formula; space group; case; functional; remark; electron work function [eV]; observed
Mn3Sn; P6_3/mmc, no. 194; (0001) surface, 4.2 Å thick film; r2SCAN+rVV10; doubtful; 4.32; -
FeMoSi2; P2_1, no. 4; (001) surface, 4.7 Å thick film; vdW-DF-C09; -; 3.87; -
TiHfCN; R3m, no. 160; (11-20) surface, 7.8 Å thick film; vdW-DF-cx; -; 3.06; -
Zr2InC MAX phase; -; (10-10) surface, 14.4 Å thick film; DFT-PBE; -; 3.31; -
PtNiGe2; Pmc2_1, no. 26; (010) surface, 6.0 Å thick film; DFT-PBEsol; -; 4.80; -
Nb; -; (111) surface, 7.6 Å thick film; DFT-r2SCAN; -; 3.68; work function 4.36 eV (bcc, single crystal, (111) face)
MoReS4; C2/m, no. 12; atomically thin sheet, number of layers: 2; PBE+D3(BJ); -; 4.39; -
η-TiNi3; P6_3/mmc, no. 194; (0001) surface, 10.3 Å thick film; DFT-r2SCAN; -; 5.17; -
ordered PbSe0.5Te0.5; R-3m, no. 166; (11-20) surface, 6.7 Å thick film; revTPSS; -; 4.38; -
B11 TiCu; -; (110) surface, 4.4 Å thick film; DFT-PBE; -; 4.20; -
D03 Fe3Ga; -; (110) surface, 4.0 Å thick film; DFT-PBE; -; 4.48; -
NaCl-type CdSe; -; (110) surface, 9.9 Å thick film; DFT (LDA); -; 5.09; -
HfZrSe2Te2; C2/m, no. 12; atomically thin sheet, 1 layer thick; r2SCAN+rVV10; -; 5.06; -
rock-salt ScSb; -; (110) surface, 10.2 Å thick film; DFT-PBEsol; -; 4.26; -
Li2AuGa; F-43m; (110) surface, 8.7 Å film; WC; -; 3.88; -
NbN; -; (10-10)-oriented film, approximately 10 Å thick, with Hf on the outermost Nb sites; DFT-HSE06; doubtful: this k-mesh is coarse for a metal; 3.78; -
Co2NiSi6; Immm, no. 71; (100) surface, 7.6 Å thick film; DFT-PBE; -; 4.99; -
GeO2; I4_1/amd, no. 141; (001) surface, 11.4 Å thick film; PBE+D3(BJ); -; 6.62; GeO2 (rutile, P42/mnm): work function 5.5 eV
FeCo5; P-6m2, no. 187; (11-20) surface, 7.4 Å thick film; DFT-PBEsol; -; 4.40; -
NiCuAl2; P4/mmm, no. 123; (110) surface, 6.1 Å thick film; DFT-PBEsol; -; 4.71; -
SrB6; Pm-3m, no. 221; (110) surface, 5.9 Å thick film; PBEsol+D3; doubtful; 4.83; SrB6 (Pm-3m): work function 2.67 eV (Richardson constant 0.14 A/cm2K2)
HfSeTe; P3m1; sheet, 3 layers; PBE+D3(BJ); doubtful; 4.84; -
beta-tin-type InSb; I-4m2; (100) surface, 5.8 Å film; DFT (LDA); -; 4.53; InSb (F-43m): work function 4.77 eV (300 K, photoelectric emission)
trigonal Te; -; (0001) surface, 15.9 Å thick film; DFT-PBEsol; -; 4.46; Te (hexagonal, P3121): work function 4.95 eV
NbP; I41md; (110) surface, 4.7 Å film; WC; -; 4.55; -
rhombohedral Bi; R-3m, no. 166; (11-20) surface, 9.1 Å thick film; AM05; -; 3.89; Bi (α-As type, R-3m): work function 4.3 eV
Ag; -; (111) surface, 21.5 Å thick film; DFT-r2SCAN; -; 4.37; work function 4.46 eV (single crystal, (111) face)
NbSnS4; C2/m, no. 12; atomically thin sheet, number of layers: 2; DFT-PBE; -; 5.80; -
simple cubic Ge; Pm-3m; (111) surface, 6.2 Å film; DFT-PBE; doubtful: this method may have relaxed the cell to another structure than the given one; 4.35; Ge (Fd-3m): work function 4.61 eV (single crystal, (111) face, cleaved, then heated at 350 C)
Hf3CN2; Immm, no. 71; (010) surface, 9.1 Å thick film; revPBE; -; 2.32; -
bcc K; -; (111) surface, 16.8 Å thick film; DFT-r2SCAN; doubtful: the k-mesh, or the interpolation on it, may be too coarse; 2.17; K (Im-3m): work function 2.25 eV (mean of literature values)
LiZn3; P63/mmc; (0001) surface, 8.6 Å film; DFT-r2SCAN; -; 4.22; -